r²SCAN ΔSCF gives a Pt-on-Mg substitution (Pt_Mg) in rocksalt MgO (charge -2, atom: Pt with 4 O at 2.03 to 2.56 Å and 5 Mg at 2.34 to 2.60 Å, part of the defect) (remark: such values missed their lab check, which had only other elements) a Pt 4f core-level shift with respect to Pt_Mg in the +2 charge state of -7.41 eV, an initial-state Pt 4f binding-energy shift with respect to the Pt_Mg defect with charge +2 of -7.88 eV and a Pt 4f XPS shift due to final-state effects (referenced to platinum substituting for magnesium in the +2 charge state) of 0.47 eV.